Calculated properties

| Formula | System | Theory | Remark | Result |
|---|---|---|---|---|
| α-cristobalite SiO2(101) surface with 4.9 single silanol groups per nm² | band of the Hf-O stretch of O bonded to Hf and Si (mixed with the O-Si stretch of SiH3 bonded to O; one mode per cell) at the reacting site after the step Hf-O-H* + SiH3(NiPr2) → Hf-O-SiH3* + HNiPr2 (earlier: HfCl4 binds at O-H and loses Cl as HCl, then H2O replaces the grafted group's Cl with OH, releasing HCl (three times)), 1.6 nm² cell | PBEsol | the product may have lower forms | avg. bond length (stretching bonds) 1.927 Å |
| otherwise H-covered Si(001)-2×1 | band of the Si-Cl stretch of Cl bonded to Si (2 modes per cell) at the reacting site after the step SiH2Cl2(g) → SiH2Cl* + Cl* (at the two atoms of one dimer (bare Si and bare Ge)), 2.4 nm² cell | r2SCAN+rVV10 | the product may have lower forms | avg. bond length (stretching bonds) 2.066 Å; axial component of the bond's Cartesian interatomic force constant 14.3 eV/Å² |
| (0001)-oriented β-Si3N4 with 6.0 NH2 and 6.0 NH surface species per nm² | band of the Si-N stretch of NH2 bonded to Si (mixed with the motion of the slab's own bonds; rock of NH2 bonded to Si; one mode per cell) at the reacting site after the step N-MoF5* + N2H4 → N-MoF4(NHNH2)* + HF (earlier: MoF6 binds at N-H and loses F as HF; one surface proton had also moved), 1.5 nm² cell | r2SCAN+rVV10 | the product may have lower forms | avg. bond length (stretching bonds) 1.704 Å; axial component of the bond's Cartesian interatomic force constant 23.1 eV/Å²; portion of the band attributable to the stated motion 48 % |
| otherwise H-terminated Ge(110) | band of the Ge-H stretch of GeH bonded to three Ge (2 modes per cell) at the reacting site after the step SiH3CH3(g) → SiH2CH3* + H* (at two bonded surface atoms (bare Ge and bare Ge)), 1.4 nm² cell | PBEsol | the product may have lower forms | avg. bond length (stretching bonds) 1.554 Å |
| NH2/H-terminated AlN(10-10) (one NH2 on each surface Al, one H on each surface N) | band of the antisymmetric Al-N stretch of NH bonded to three Al (mixed with the skeletal bend at NH bonded to three Al; one mode per cell) at the reacting site after the step N-H* + Hf(NEtMe)4 → N-Hf(NEtMe)3* + HNEtMe, 0.9 nm² cell | rev-vdW-DF2 | the product may have lower forms | avg. bond length (stretching bonds) 1.891 Å |
| amorphous Ta2O5 surface model (OH coverage = 4.7 nm⁻²) | band of the Ta-O stretch of OH bonded to Ta (the higher in wavenumber of 2 such; 3 modes per cell), 1.3 nm² cell | PBEsol | one small patch, and a learned potential made the glass | avg. bond length (stretching bonds) 1.897 Å |